## TbNi2Si2 (I4/mmm)
r²SCAN results
Fermi velocity v_F (rms): 0.47 ×10⁶ m/s
electron–phonon coupling-weighted log-average phonon energy ħω_log: 20 meV
root-mean-square phonon energy ħω_2 weighted by electron–phonon coupling: 26 meV
electron-phonon coupling constant λ times mean square phonon energy: 280 meV²
phonon energy ħω where cumulative λ(ω) reaches λ/2: 18 meV
energy of the highest-frequency phonon mode: 48 meV

## BaPdGe3 (I4mm)
r²SCAN results
Fermi velocity v_F (rms): 0.78 ×10⁶ m/s
electron–phonon coupling-weighted log-average phonon energy ħω_log: 13 meV
root-mean-square phonon energy ħω_2 weighted by electron–phonon coupling: 15 meV
electron-phonon coupling constant λ times mean square phonon energy: 110 meV²
phonon energy ħω where cumulative λ(ω) reaches λ/2: 14 meV
energy of the highest-frequency phonon mode: 26 meV

## Y3Mg3Pt2Cu (P-62m)
PBEsol with spin–orbit coupling results
Fermi velocity v_F (rms): 0.34 ×10⁶ m/s
electron–phonon coupling-weighted log-average phonon energy ħω_log: 12 meV
root-mean-square phonon energy ħω_2 weighted by electron–phonon coupling: 15 meV
electron-phonon coupling constant λ times mean square phonon energy: 95 meV²
phonon energy ħω where cumulative λ(ω) reaches λ/2: 13 meV
energy of the highest-frequency phonon mode: 36 meV